compound & symmetry & case & theory & remark & result & measured \\
\hline
Al2PSb & R3m & (11-20) surface, 4.1 Å film & GGA-PBEsol & - & electron affinity χ 3.77 eV & - \\
CNZr2(10-10) surface & R-3m & 3.8-Å-thick slab & r²SCAN & doubtful: it includes the strain energy of another functional's geometry & surface energy σ 2.68 J/m2 & - \\
O4TiW & P21/c & - & GGA-PBE & - & average DOS within approximately ±0.4 eV of the Fermi level 0.531 states/eV per atom & - \\
alpha-tin(II) oxide & - & - & LDA & - & average DOS within approximately ±0.2 eV of the Fermi level 0.050 states/eV per atom & - \\
cubic dimagnesium germanide(111) surface & - & 14.7-Å-thick slab & PW91 & - & electron affinity χ 2.82 eV & - \\
YScSi2O7 & C2 & Al substituting for Si, 1 in 6 & GGA-PBEsol & - & substitution energy 2.72 eV & - \\
AgAu(10-10) surface & R-3m & 4.2-Å-thick slab & MACE-MPA-0 (machine-learned potential) & - & surface energy σ 0.76 J/m2 & - \\
scheelite-type barium tungsten oxide(001) surface & - & 12.9-Å-thick slab & optB88-vdW & - & E_vac − E_VBM 6.79 eV & - \\
CaFeMnP2(100) surface & I-4m2 & 7.6-Å-thick slab & GGA-PBEsol & doubtful & mean nearest-neighbor separation 2.323 Å; film thickness (nucleus to nucleus) 6.035 Å; minimum nearest-neighbour distance 2.135 Å & - \\
MoSSe & P-3m1 & sheet, 2 layers & PBE+D3(BJ) & - & mean nearest-neighbor separation 2.446 Å; out-of-plane distance between the outermost atoms 9.539 Å; average interlayer distance d 6.352 Å & - \\
W2GeSi3 & Cmmm & (010) surface, 4.0 Å film & r2SCAN+SOC & - & average DOS within approximately ±0.2 eV of the Fermi level 0.885 states/eV per atom & - \\
magnesium metasilicate (MgSiO3) & Imm2 & Al(Si) defect (site 1 of 2), 25% Al substitution & LDA & - & calculated largest eigenvalue gap in the neighborhood of the Fermi level 4.678 eV; calculated HOMO-LUMO gap 0.000 eV & undoped MgSiO3 (enstatite, Pbca): band gap = 8.8 eV (300 K, normal-incidence specular reflectance) \\